Calculated properties

According to MACE-MPA-0 (machine-learned potential), AlRhCo₂ (Pmmm, No. 47) has a shear modulus (Hill average) of 77.02 GPa, a Young's modulus (Hill average) of 202.1 GPa, a Poisson's ratio (Hill average) of 0.312, a longitudinal speed of sound in a polycrystal of 5.815 km/s, a transverse speed of sound in a polycrystal of 3.041 km/s and an elastic Debye temperature of 438.2 K.
At the PBE+D3 level, Al3NPAs (P3m1) (-1.5% uniaxial strain along [0001]) shows an energy relative to the unstrained cell of 1.828 meV/atom and a uniaxial stress, positive in tension of -2.375 GPa.